interstitial H near the interface of amorphous HfO2 on amorphous InGaZn4O7, 5.8 Å into the amorphous HfO2 from interface 2, bonded to 1 O at charge +1, bonded to 2 Hf at charge -1
functional: TASK
remark: one site in one model; shallow levels aren't counted; its depth differs with its charge
stable charge state across the a-InGaZn₄O₇ band gap: 1 e

H deposited randomly on bcc W(110) to an areal density of 7.9 atoms nm⁻² and annealed, ensemble average over 2 supercells, each 114 Å² in surface area
functional: LAK + Boltzmann transport
remark: the same calculation in r2SCAN missed its lab check
drift-momentum loss fraction 1 − p on electron scattering (specular = 0): 0.205
excess resistivity × film thickness per surface, thick-film limit, mean over current directions: 3.35 μΩ cm nm
resistivity increase due to surface scattering times film thickness, per surface, for thick films carrying current along [001]: 3.76 μΩ cm nm
resistivity increase due to surface scattering times film thickness, per surface, for thick films carrying current along [11̄0]: 2.95 μΩ cm nm

CH₃CH₂CH₂CH* -> CH₃CH₂CH₂C* + H* on γ-TiAl(110) with Al termination
functional: rev-vdW-DF2
C-H separation at the saddle point for the dissociating bond: 1.65 Å
magnitude of the imaginary frequency at the transition state in the rigid-slab approximation: 907 1/cm
net adsorbate charge at the transition state from Bader analysis: -2.00 e
ZPE difference between transition state and initial state: -0.15 eV

α-cristobalite SiO₂(101) slab terminated by 4.9 single Si–OH groups per nm² of surface, etch step (*CH2)2(*O)SiF + HF(g) → (*CH2)2SiF2 + *OH (HF breaking the Si-O back bond; CH2 in place of two of the site's O neighbours), simulation cell of 1.63 nm²
functional: r2SCAN+rVV10
remark: this method missed its lab check on barriers
activation energy from the adsorbed state: 1.74 eV
transition state energy ETS referenced to the free reactants: 1.04 eV
reverse activation energy: 1.22 eV

non-crystalline InGaZnO₄ carrying 6.9 OH per nm² of surface, surface Ga atom (bonded to 4 O; 1.7 Å below the adsorbate-free surface's top heavy atom; one of 2 alike) beside the adsorbed product of the step O-H* + O-Mg(C5H5)* → (O)2Mg* + CpH (earlier: MgCp2 binds at O-H and loses Cp as CpH), at a coverage of 0.86/nm²
functional: PBEsol ΔSCF on r2SCAN+rVV10 geometries
remark: its lab check passed, but had no case like this; one small patch, and a learned potential made the glass; the surface is metastable, as it has a lower form; its calibration, in a metal, may not carry over; the product may have lower forms
Ga 2p3/2 core-level binding energy (CLBE, from the surface's pre-adsorption vacuum level, aligned to one measured peak): 1121.44 eV

amorphous InGaZnO_x (In/Ga/Zn molar ratio 2/1/1), O atom (bonded to 2 Ga and 1 Zn; 3.11 Å from the defect) at an O vacancy (charge +2; the missing O was bonded to 2 In and 1 Ga; nearest metals In at 2.2 Å, Ga at 2.9 Å, Zn at 3.2 Å, In at 3.4 Å and Ga at 3.8 Å)
functional: LAK on r2SCAN geometries
remark: such values missed their lab check; a learned potential made the glass
¹⁷O NMR quadrupolar coupling parameter C_Q: 4.03 MHz

H⁺ dissociation from C₃H₈NO₃⁺ (the conjugate acid of C₃H₇NO₃) in aqueous medium, ligand, in any protonation state: L-serinate
functional: ωB97M-V/C-PCM//B3LYP-D4 with no outer waters and a literature proton hydration energy
remark: the same calculation in ωB97M-V/SMD missed its lab check
acidity constant pK_a at 25 °C: 0.7

amorphous Ga-Zn-O with Ga:Zn = 1:5, O atom (bonded to 1 Ga and 2 Zn; 2.88 Å from the defect) at an O vacancy holding one H (charge -1; as H on metal; the missing O was bonded to 1 Ga and 3 Zn; nearest metals Zn at 1.4 Å, Zn at 1.9 Å, Zn at 2.0 Å, Ga at 2.3 Å and Zn at 3.3 Å)
functional: HSE06 on r2SCAN geometries
remark: such values missed their lab check; a learned potential made the glass; it may ionize in a larger cell; metals trap two of the electrons, and in HSE06 such forms are almost never as stable as charge +1
¹⁷O NMR quadrupolar coupling parameter C_Q: 3.40 MHz

ionizing electron–molecule collision e + Mn(OAc) → OAc + Mn⁺ + 2e in the gas phase
functional: PBE0-D3(BJ)//ωB97X-D3(BJ)
remark: not checked against measurements
0 K thermochemical threshold energy: 10.89 eV

gaseous GaMe(dmae), name: (2-dimethylaminoethoxo)(methyl)gallium
functional: ωB97M-V//ωB97X-D3(BJ)
remark: not checked against measurements
vertical ionization potential: 6.33 eV
IP_ad: 5.09 eV
electron affinity (vertical): 0.23 eV
adiabatic EA: 0.92 eV
VDE of the anion: 1.47 eV

a shorted capacitor of polar (Pca21) Hf0.5Zr0.5O2 (001) between W(110) electrodes, 8 cation planes thick, ordered alloy, bcc W strained to fit the film, abrupt single-domain model, polarization counted from cubic fluorite
functional: PBEsol on r2SCAN+rVV10 geometries
remark: the same calculation in r2SCAN+rVV10 missed its lab check; includes any change in the interface's bonding
ΔφBn on switching P from pointing toward the electrode to pointing away from it: -0.24 eV

B-doped Si₃Ge (P-4m2, 2.08% of Ge sites substituted, 2.5×10²⁰ cm⁻³), ordered-alloy model without spin-orbit coupling, periodic arrangement of neutral dopant atoms, undoped bulk r2SCAN cell dimensions
functional: LAK on r2SCAN geometries
remark: not checked against measurements
Fermi level depth below the valence band maximum (undoped host, rigid-band approximation, same hole concentration): 0.143 eV
electronic density of states at EF from the undoped band structure, held rigid with the same number of valence band holes: 2.9e+21 per eV per cm³

non-crystalline HfO₂ with 6.7 surface OH groups per square nanometer, reaction MoCl5 → MoCl4* + Cl*, 1.19 nm² periodic slab, gas held at 10 Pa
functional: transition-state theory on rev-vdW-DF2//r2SCAN+rVV10
remark: this method missed its lab check on sticking probabilities; includes a rearrangement of the surface; one patch of a glass that a learned potential made; other bonds change too
base-10 logarithm of the per-site net rate in s⁻¹ at 150 °C, assuming no competing reactions: 4.2
base-10 logarithm of the per-site net rate in s⁻¹ at 250 °C, assuming no competing reactions: 4.1
base-10 logarithm of the per-site net rate in s⁻¹ at 350 °C, assuming no competing reactions: 4.1
base-10 logarithm of the per-site net rate in s⁻¹ at 450 °C, assuming no competing reactions: 3.9

HfF₄(100) carrying one additional HfF₄ formula unit, ligand transfer F* + AlCl(CH3)2 → Cl* + AlF(CH3)2, which hands Cl to the added Hf atom (originally bonded to 6 F), surface area of 1.52 nm² per cell
functional: ωB97M-V//r2SCAN+rVV10
remark: not checked against measurements
adsorption energy before reaction (negative if bound): -1.69 eV
reaction energy ΔE = E(separated products) − E(separated reactants): 0.03 eV
final-state energy before desorption, relative to the separated reactants: -1.90 eV
E_des of the gaseous product: 1.94 eV

Al₃O₃N in non-crystalline form, one H2 molecule
functional: transition-state theory on r2SCAN+rVV10
remark: not checked against measurements; a learned potential made the glass; for the intact gas, which may also react with the glass; uncertain by an order of magnitude or more; a real film may be far more permeable
log10 permeability in mol/(m s Pa) at 25 °C (dilute-gas limit, median of 5 cells): -53.7
log10 permeability in mol/(m s Pa) at 200 °C (dilute-gas limit, median of 5 cells): -39.0
log10 permeability in mol/(m s Pa) at 400 °C (dilute-gas limit, median of 5 cells): -31.5

surface dissociation step HfHCl* + * → HfH* + Cl* on Hf/N-terminated HfN(100)
functional: optB88-vdW//rev-vdW-DF2
remark: this method puts whole depositions too far uphill; the program warned about an electronic state
reaction energy with each species adsorbed separately: 0.87 eV

molybdenum (111) surface with adsorbed CH, in-plane cell area 1.2 nm²
functional: optB88-vdW//rev-vdW-DF2
remark: the surface itself rearranges; at best metastable in rev-vdW-DF2
ΔEf per adsorbate at 10.0 nm^-2 vs. CH₄(g) and H₂(g), mean: 0.86 eV
ΔEf per adsorbate at 10.8 nm^-2 vs. CH₄(g) and H₂(g), mean: 0.96 eV
ΔEf per adsorbate at 11.6 nm^-2 vs. CH₄(g) and H₂(g), mean: 1.02 eV

wet-etch reaction in which aqueous F⁻ breaks the Si-H bond of a Si(GeH₃)(OH)₂-H cluster modeling SiGe, plus 3 explicit H2O, etchant conc. 1 M, proceeding associatively
functional: PBE0-D3(BJ)/SMD//B3LYP-D4
remark: this method missed its lab check
free energy of the product complex with respect to the isolated reactants at 25 °C: -57.5 kJ/mol

CH₃Cl* on Al-terminated Al₃Ta(110)
functional: detailed balance with unit sticking on r2SCAN+rVV10//rev-vdW-DF2
remark: the same calculation in rev-vdW-DF2 missed its lab check on binding energies
log10(k_des/s⁻¹) at 200 °C: 11.2
log10(k_des/s⁻¹) at 300 °C: 11.7
log10(k_des/s⁻¹) at 400 °C: 12.0

AlI3 adsorbed on Al/Co-terminated CoAl(110)
functional: r2SCAN+rVV10//rev-vdW-DF2
remark: the same calculation in rev-vdW-DF2 missed its lab check on binding energies; an adsorbate has partly split; the slab's lower magnetic state isn't used
adsorption Gibbs free energy ΔG_ads(T, p) at T = 200 °C and p = 10 Pa, harmonic approximation: -2.52 eV
adsorption Gibbs free energy ΔG_ads(T, p) at T = 300 °C and p = 10 Pa, harmonic approximation: -2.24 eV
adsorption Gibbs free energy ΔG_ads(T, p) at T = 400 °C and p = 10 Pa, harmonic approximation: -1.97 eV

amorphous InGaZnO_x (In/Ga/Zn molar ratio 2/2/1), In atom (bonded to 6 O; 2.70 Å from the defect) at interstitial H (charge +1; as a hydroxyl; nearest metals Zn at 2.4 Å, Zn at 2.6 Å, In at 2.7 Å, In at 2.7 Å and In at 2.8 Å)
functional: DFT (r2SCAN)
remark: such values missed their lab check, which had only other elements; a learned potential made the glass
¹¹⁵In NQCC (C_Q): -151 MHz
asymmetry ηQ of the quadrupole coupling tensor: 0.52

NH3 adsorbed on Ru(0001) precovered with 1.3 chd per nm², 1.59 nm² cell, chd: 1,3-cyclohexadiene
functional: rev-vdW-DF2
remark: this method missed its lab check on clean surfaces; the search may have missed a lower arrangement of the layer
surface binding energy of the adsorbate, Eb (negative if bound): -1.00 eV

bare CoSi2(111), ending in a Si-Co-Si trilayer, Ga atom (in C4H10Ga; bonded to 2 C, and to Co and Si of the surface) of reacted GaEt3 (split into C4H10Ga (on Co and Si) and C2H5 (on Si)), coverage 0.91 per nm²
functional: r2SCAN on r2SCAN+rVV10 geometries
remark: other products may be lower
ground-state partial charge on Ga from Bader analysis: 0.93 e
final-state partial charge on Ga from Bader analysis, including the charge of the core hole: 0.87 e
Bader electrons gained by the adsorbate upon core-hole creation (overestimates the charge transfer): 0.92

amorphous SiBCN with 8% H (modelled as Si28B24N54C8H10), reaction B-C + NH3 → B-NH2 + H-C of one molecule with one B-C bond, at one 1.57 Å bond picked as typical, with the attacked B bonded to 2 N and 1 C, and the leaving C to 2 B and 2 Si at angles of 108°, 113° and 114° to the bond, at the transition state
functional: r2SCAN+rVV10
remark: the glass is a bond-switching model
Bader charge on B at the site of attack: 2.28 e
net atomic charge of the leaving C from Bader analysis: -2.62 e
partial charge (Bader) on the molecule's N: -1.52 e
q_Bader(transferred H): 0.40 e

electron-induced heterolytic cleavage ZnF₂ → ZnF⁺ + F⁻ in the gas phase
functional: ωB97M-V//ωB97X-D3(BJ)
remark: not checked against measurements
0 K thermochemical threshold energy: 11.17 eV

corundum-type Ga₂O₃, Zr_Ga center, charge state +1, free-carrier scattering neglected, defect concentration 1 × 10²⁰ cm⁻³, directionally averaged
functional: HSE06 (partly with r2SCAN force constants) + T-matrix and Boltzmann transport
remark: the same calculation in r2SCAN missed its lab check on dopants that give free carriers
LTC at 300 K with the defect modelled solely by its mass difference ΔM: 14.6 W m-1 K-1

gaseous Ni(CO)2(PH3), name: dicarbonyl(phosphine)nickel
functional: ωB97X-D3(BJ)
zero point energy (ZPE): 1.178 eV

isolated system of one neutral bromine atom and one neutral yttrium atom, energies in the center-of-mass system, classical scattering by the repulsive branch of the lowest state identified
functional: scalar-relativistic PBE0
remark: not checked against measurements
transport cross section at 100 eV: 4.92 Å²
transport cross section at 300 eV: 2.95 Å²
transport cross section at 1000 eV: 1.53 Å²
transport cross section at 3000 eV: 0.807 Å²

parallel bilayer of SnS2 on GaS midway between AbbA BcA and AbbA CaB stacking, stacking listed bottom to top, anions in uppercase, layers strained to a common in-plane lattice constant
functional: r2SCAN+rVV10
remark: not checked against measurements
stacking energy ΔE referenced to AbbA BcA: 15.19 meV per unit cell
interlayer spacing d (between the facing atomic planes): 3.261 Å
dipole potential step (upper vacuum relative to lower vacuum): -15.1 mV

CH₃CCH* ⟶ CH₂CCH* + H* dissociation on the mixed Ru/Si-terminated (110) facet of RuSi (CsCl type)
functional: RPBE//rev-vdW-DF2
activation barrier relative to the adsorbed reactant: 0.92 eV
Ea,app (from the gas-phase reactant): 0.08 eV

dissociation of adsorbed SiHF₂ into adsorbed SiHF and F on Ir(211)
functional: optB88-vdW//rev-vdW-DF2
remark: not checked against measurements
reaction energy with each species adsorbed separately: 0.42 eV

bare Cu(110), reaction H2 → H* + H*, 1.08 nm² cell
functional: r2SCAN+rVV10
remark: not checked against measurements
reaction energy from the separated reactants to the adsorbed products: -0.62 eV